DFT results

At the r²SCAN+rVV10 level, GaPt4BaGe (Cmmm, no. 65) shows a B0 of 155 GPa. According to r2SCAN meta-GGA, MgLaGe2 (I41/amd, no. 141) has a mass density of 5.59 g cm⁻³, an energy above the lowest-energy combination of other phases of 9 meV per atom, a cohesive energy of 4.04 eV atom⁻¹ and a density of states at the Fermi level of 0.23 per eV per atom.